First-principles data

According to r2SCAN meta-GGA, N_O-Li_i in β-gallium oxide (O site (4 × Ga, 1.87–2.07 Å), q = 0) (remark: such values missed their lab check, which had only other elements) has a Ga 2p XPS binding energy shift from the pristine host (initial-state approximation, one atom 1.1 Å away from the defect center) of 0.04 eV, a Ga 2p XPS binding energy shift from the pristine host (initial-state approximation, one atom 2.3 Å away from the defect center) of -0.28 eV, a Ga 2p XPS binding energy shift from the pristine host (initial-state approximation, one atom 2.5 Å away from the defect center) of -0.29 eV, a Ga 2p XPS binding energy shift from the pristine host (initial-state approximation, one atom 3.0 Å away from the defect center) of 0.25 eV, a Ga 2p XPS binding energy shift from the pristine host (initial-state approximation, one atom 3.2 Å away from the defect center) of 0.05 eV and a Ga 2p XPS binding energy shift from the pristine host (initial-state approximation, one atom 3.5 Å away from the defect center) of -0.43 eV.
At the r2SCAN meta-GGA level, As_N-V_Ga in wurtzite gallium nitride (charge state -3) (remark: such values missed their lab check, which had only other elements) shows an initial-state Ga 2p core-level binding-energy shift relative to the perfect crystal, averaged over 3 atoms 2.7 Å from the defect center of -1.18 eV, a Ga 2p XPS binding energy shift from the pristine host (initial-state approximation, one atom 3.1 Å away from the defect center) of -1.31 eV, an initial-state Ga 2p core-level binding-energy shift relative to the perfect crystal, averaged over 4 atoms 3.2 Å from the defect center of -1.35 eV, an initial-state Ga 2p core-level binding-energy shift relative to the perfect crystal, averaged over 2 atoms 3.5 Å from the defect center of -1.32 eV and an initial-state Ga 2p core-level binding-energy shift relative to the perfect crystal, averaged over 2 atoms 3.7 Å from the defect center of -1.35 eV.
At the r2SCAN meta-GGA level, Mg_Ga-N_As in zinc-blende gallium arsenide (F-43m, No. 216) (charge state -1) (remark: such values missed their lab check, which had only other elements; one k-point can split like atoms by about 0.3 eV) shows an initial-state Ga 2p core-level binding-energy shift relative to the perfect crystal, averaged over 3 atoms 2.5 Å from the defect center of 0.08 eV and an initial-state Ga 2p core-level binding-energy shift relative to the perfect crystal, averaged over 5 atoms 4.3 Å from the defect center of -0.35 eV.